First-principles data

formula; system; functional; remark; average tilt of the tails away from the perpendicular to the surface [°]
clean rutile TiO2(110); ordered monolayer of the thiol C10H5F17S (R-SH → RS* + H*, R = 1H,1H,2H,2H-perfluorodecyl, H* on a surface anion), 2.09 molecules per nm², 2 per cell; rev-vdW-DF2; "this kind of calculation missed its lab check; sensitive to the slab's thickness; such tilts were far too large"; 60.5